Calculated properties

AlAg in P2/m, No. 10, (100) surface plane, film thickness 3.7 Å | DFT (PBE) | mean nearest-neighbour distance 2.668 Å | film thickness measured between the outermost atomic centers 2.920 Å | min. internuclear distance 2.635 Å
chalcopyrite CuAlS2 in I-42d, (110) surface, 7.6 Å film | DFT (PBE) | mean nearest-neighbour distance 2.240 Å | film thickness measured between the outermost atomic centers 6.398 Å | min. internuclear distance 2.174 Å